Simulation summary

RPBE//rev-vdW-DF2 run on elementary step CCHCH2CH(O)CHC* + O* → CCHCH(O)CH2CC* + OH* on W(110) finished: activation energy relative to the separately adsorbed reactants = 1.68 eV
rev-vdW-DF2 run on protonation of adsorbed acac by HCOOH* to form Hacac* and HCOO* on Rh(211), Hacac: acetylacetone (enol), acac: acetylacetonate (remark: this method missed its lab check; the saddle has no imaginary mode on a rigid slab; the barrier may be too low, as DFT didn't follow the whole path; the saddle is mainly another motion than the bond's breaking) finished: activation energy relative to the separately adsorbed reactants = 0.13 eV
rev-vdW-DF2 run on elementary step MoF5* + Si* → MoF4* + SiF* on Mo(110) (remark: this method missed its lab check) finished: activation energy relative to the separately adsorbed reactants = 0.74 eV
optB88-vdW//rev-vdW-DF2 run on surface reaction Ru(C2H5)(ads) + H(ads) → Ru(ads) + C2H6(ads) on Ru(10-11) (remark: the same calculation in rev-vdW-DF2 missed its lab check; the saddle is only one stage's, and another may be higher; DFT didn't follow the whole path) finished: activation energy relative to the separately adsorbed reactants = 1.01 eV
rev-vdW-DF2 run on c-[CH(O)CH2CH2CHCHCH2CH2CH]* + O* → c-[C(O)CH2CH2CHCHCH2CH2CH]* + OH* on Cu(111) (remark: this method missed its lab check) finished: activation energy relative to the separately adsorbed reactants = 0.89 eV
rev-vdW-DF2 run on the reaction Al(CH3)3* + CuCl* → Al(CH3)3Cl* + Cu* on Al-terminated θ-CuAl2(001) (remark: this method missed its lab check) finished: activation energy relative to the separately adsorbed reactants = 0.39 eV
optB88-vdW//rev-vdW-DF2 run on reaction Ir(cod)* + O* → Ir(cyclo[CCH2CH2CHCHCH2CH2CH])* + OH* on Ir(211), cod: 1,5-cyclooctadiene (remark: the same calculation in rev-vdW-DF2 missed its lab check) finished: activation energy relative to the separately adsorbed reactants = 1.21 eV
r2SCAN+rVV10//rev-vdW-DF2 run on the reaction H2* + O* → OH* + H* on Mo/Si-terminated tetragonal MoSi2(110) (remark: the same calculation in rev-vdW-DF2 missed its lab check) finished: activation energy relative to the separately adsorbed reactants = 1.11 eV